First-principles data

PET-MAD-S 1.6 (machine-learned potential) gives the C1 Se1 Zr2(11-20) surface (R-3m) (thickness t = 5.2 Å) an E_surf of 2.01 J m⁻². RPBE+D3(BJ) predicts that the ordered HgSe0.5Te0.5(11-20) surface (P3m1) (thickness t = 8.8 Å) (remark: doubtful: it includes the strain energy of another functional's geometry) has an E_surf of 0.39 J m⁻². GGA-PBEsol predicts that the (11-20) surface of HgCdSTe (R3m) (8.9 Å film) (remark: doubtful: it includes the strain energy of another functional's geometry) has an E_surf of 0.23 J m⁻². GGA-PBEsol predicts that the Al1 Ga2 In3 P6(100) surface (C2) (thickness t = 6.0 Å) has an E_surf of 0.79 J m⁻². DFT-LDA gives the C1 Ge3(11-20) surface (P3m1) (thickness t = 3.6 Å) an E_surf of 0.57 J m⁻². PBEsol+D3(BJ) predicts that the Al2 N1 P1(11-20) surface (R3m) (thickness t = 3.4 Å) (remark: doubtful: it includes the strain energy of another functional's geometry) has an E_surf of 0.82 J m⁻². GGA-PBE predicts that the (110) surface of PbSn4SeTe4 (I4mm) (9.6 Å film) has an E_surf of 0.13 J m⁻². PET-OMat-S (machine-learned potential) predicts that the Al1 Sb1(110) surface (Cmcm) (thickness t = 12.5 Å) has an E_surf of 0.31 J m⁻². PET-OMat-S (machine-learned potential) gives the (001) surface of FeNiSi2 (P21) (4.5 Å film) an E_surf of 1.55 J m⁻². PET-OMat-S (machine-learned potential) predicts that the Al4 Co1 Pt1 Ru2(110) surface (P4/mmm) (thickness t = 4.2 Å) has an E_surf of 1.94 J m⁻². PET-OMAD-S (machine-learned potential) predicts that the C1 Ge1 Si2(11-20) surface (P3m1) (thickness t = 5.2 Å) has an E_surf of 0.73 J m⁻². MACE-MPA-0 (machine-learned potential) predicts that the Al1 Ga2 Li3 O6(100) surface (C2/m) (thickness t = 8.6 Å) has an E_surf of 1.46 J m⁻². GGA-PBEsol predicts that the (100) surface of PtNiGe2 (Pmn21) (3.6 Å film) has an E_surf of 1.16 J m⁻². GGA-PBE predicts that the O2 Zr1(100) surface (P42/nmc) (thickness t = 3.6 Å) has an E_surf of 0.88 J m⁻². When O2 Zr1 (tetragonal, P42/nmc) is measured, the mean surface energy is 0.9 J/m² (nanostructure, surface enthalpy, nanocrystalline samples, area from XRD crystallite size, oxide melt solution calorimetry). WC gives the Au1 Bi1 Ni2(110) surface (Fm-3m) (thickness t = 8.9 Å) (remark: doubtful: it includes the strain energy of another functional's geometry) an E_surf of 0.76 J m⁻². GGA-PBE gives the C54 TiSi2(010) surface (thickness t = 8.3 Å) an E_surf of 1.86 J m⁻².